PBEsol gives Ir$_{2}$O$_{6}$Sr [P-31m, #162] (+2.25% uniaxial deformation along [0001], cell otherwise fixed) a density of states within about 0.2 eV of the Fermi level of 0.780 states/eV per atom, a spin polarisation near the Fermi level of 19.98 %, a largest spin moment on one atom of 0.438 μB, an energy relative to the unstrained cell of 1.267 meV/atom and a uniaxial stress, positive in tension of 1.793 GPa.
r²SCAN+rVV10 predicts that Mo2As3 [C2/m] (+2% uniaxial strain along [001]) has a density of states within about 0.2 eV of the Fermi level of 0.360 states/eV per atom, an energy relative to the unstrained cell of 3.159 meV/atom and a uniaxial stress, positive in tension of 3.075 GPa.